Within r2SCAN, an O atom (bonded to 4 In at 2.09 to 2.41 Å) in amorphous In2O3 (defect-free, quenched sample 5) (remark: such values missed their lab check; a learned potential made the glass) is found to have a C_Q (e²qQ/h) of ¹⁷O of -3.03 MHz and a η (EFG) of 0.79.

Within r2SCAN, hafnium substituting for aluminum next to nitrogen substituting for oxygen (HfAl–NO) in rhombohedral LAO (lowest formation energy configuration for each q) (remark: not checked against measurements) is found to have a (2+/0) transition level above the valence band of 0.57 eV.

Within PBEsol at r2SCAN's lattice, magnesium substituting for gallium next to a beryllium interstitial ($\mathrm{Mg_{Ga}}$–$\mathrm{Be_{i}}$) in wurtzite gallium nitride (space group No. 186) (charge +1, Cs symmetry, local vibrational mode: the highest of 8) is found to have a vibrational frequency in the harmonic approximation of 847 cm^-1.

Within DD-RSH-CAM, boron substituting for tellurium (BTe) in cubic ordered Mg$_{0.75}$Cd$_{0.25}$Te (space group No. 215) (ordered alloy) (remark: a lower state may be missing; a charge may not be stable; a further charge may be stable) is found to have a highest thermodynamically stable charge state of 5 e.

interstitial O near the interface of amorphous Al2O3 on amorphous InGa3Zn2O8 (0.2 Å into the amorphous Al2O3 from interface 1, bonded to 1 Ga + 1 O at charge +1, bonded to 2 Ga + 1 Zn at charge -2) was studied in HSE06 (remark: one site in one model; a metastable level; its depth differs with its charge; this method missed its lab check; includes rebonding), where its total mass-weighted displacement, 0/-1 equals 16.2 amu^½ Å.

Within HSE06, F on N's site with added H near the interface of Al2O3 on GaN(0001) (Al$_{2}$O$_{3}$/GaN interface 1, gallium-polar (0001) orientation of the GaN, 4.7 Å into the GaN) (remark: one site in one model; its depth differs with its charge) is found to have a total spin moment in charge state +3 of 0.00 μB.

Within PBEsol on r2SCAN+rVV10 geometries, a freestanding ZnO thin film with (10$\bar{1}$0) orientation and 6 cation layers derived from the wurtzite structure (P63mc) (2×1 cell, bare, 2 N on O sites and 1 O vacancy per 34 Å² cell, dopants in the second cation layer) (remark: not checked against measurements) is found to have a dissolution energy of N from NH$_{3}$ with formation of H$_{2}$O of 2.331 eV per N and a change in E$_{vac}$(dopant side) − E$_{vac}$(far side) due to doping of -0.37 eV.

Copper substituting for yttrium (CuY) in bixbyite yttria (charge +1, spin 1/2, on the Y site with 6 O at a mean 2.28 Å, about C1 symmetry, nucleus: Cu with 4 O at 1.86 to 1.91 Å, part of the defect, 3.23 Å from the atom with the most spin) was studied in r2SCAN on HSE06 geometries (remark: transition-metal guests' couplings missed their lab check), where its A$_{iso}$(⁶³Cu) equals -0.57 MHz and its axial hyperfine parameter b of copper-63 (A∥ = a$_{iso}$ + 2b) equals 3.27 MHz.

Within rev-vdW-DF2, (CH3)2NNH2 on Mo(110) with 10.7 preadsorbed F atoms per nm² (slab cell with a surface area of 1.12 nm²) (remark: the layer rearranges into a higher form than its reference, and a lower one may exist; the layer has a lower arrangement that the search missed) is found to have a nearest-neighbour N_ads–Mo_surf distance of 2.29 Å, a largest C-N bond length inside the adsorbate of 1.49 Å and a length of the N–N bond in the adsorbed state of 1.47 Å.

Within rev-vdW-DF2, the reaction Rh(acac)3* → Rh(CH$_{3}$C(O)CHC(CH$_{2}$)O)(acac)2* + H* on Rh(211) precovered with 5.6 Al per nm² (1.78 nm² cell, acac: acetylacetonate) is found to have a d$_{TS}$(C-H), breaking bond of 1.48 Å, a modulus of the imaginary harmonic frequency of the transition structure on a rigid slab of 907 cm^-1, a Q$_{ads}$^TS (Bader, net) of -1.33 e and a ZPE correction to E$_{a}$,fwd of -0.15 eV.

Within PBEsol, the band of the C-H stretch of CH3 bonded to N (the lower in wavenumber of 2 such; 4 modes per cell) at the reacting site after the step SiMe2(NMe2)2 → SiMe2(NMe2)* + NMe2* on pristine α-Al$_{2}$O$_{3}$(0001) (computational cell 1.4 nm² in area) (remark: other bonds also changed, which the equation doesn't show; the product may have lower forms) is found to have an avg. bond length (stretching bonds) of 1.116 Å.

Within HSE06, carbon substituting for germanium (CGe) in triclinic ordered GeSe$_{0.25}$S$_{0.75}$ (space group No. 2) (ordered alloy, Wyckoff position 2i with 2 S and 1 Se neighbors at an average distance of 2.47 Å) is found to have a highest thermodynamically stable charge state of 2 e and a lowest stable net charge of -2 e.

wurtzite AlN with 8.33% Mg and 8.33% Zr on the cation sublattice (ε = +2% (biaxial), (0001) film, Al$_{40}$Mg$_{4}$Zr$_{4}$N$_{48}$ SQS supercell, collective wurtzite-to-wurtzite inversion via the layered-hexagonal geometry) was studied in LDA (remark: the same calculation in r2SCAN+rVV10 missed its lab check; real films switch at far lower fields), where its E$_{c}$,int from the path's maximum slope, forward direction equals 17.8 MV/cm and its intrinsic switching field from the maximum slope of the energy path, backward equals 17.7 MV/cm.

a C vacancy near the interface of SiO$_{2}$ on the (11$\bar{2}$0) face of 4H-SiC (0.8 Å from interface 2 inside the 4H-SiC, coordinated by 1 O and 3 Si) was studied in HSE06 (remark: one site in one model; one charge is only metastable; the defect moves or rebonds away from this site; includes a wider rearrangement of the stack; this method missed its lab check), where its thermodynamic charge-state transition energy (0/-2) measured from the valence band top of amorphous SiO$_{2}$ equals 5.85 eV and its E$_{c}$ − E(0/-2), amorphous SiO$_{2}$ equals 1.62 eV.

Within PBEsol ΔSCF on r2SCAN+rVV10 geometries, a C atom (in C2H6S; bonded to 2 H, C and S) of reacted EtSH (bonded to the surface, from which H2S came loose) on zinc-blende ZnS(110) with a monolayer of H$_{2}$S (one per top-layer Zn) that is one-third dissociated to SH and H (θ = 0.82 nm⁻²) (remark: its lab check passed, but had no case like this; the surface is metastable, as it has a lower form; other products may be lower) is found to have a C 1s core ionization energy (relative to the vacuum level of the surface with no adsorbate, calibrated using one experimental peak) of 290.37 eV.

Within rev-vdW-DF2, an ordered monolayer of the carboxylic acid C13H10O2 (R-COOH → RCOO* + H*, R = biphenyl-4-yl, H* on a surface anion) on uncovered (110) surface of TiO$_{2}$ with the rutile structure (5.23 molecules per square nanometre, with 2 in the computational cell) (remark: sensitive to the slab's thickness; not every molecule is bonded to the surface; protons moved, so the layer isn't quite the equation's product) is found to have an average number of bonds formed with the substrate of 1 per molecule and a mean d(O_mol–Ti_surf) of 2.07 Å.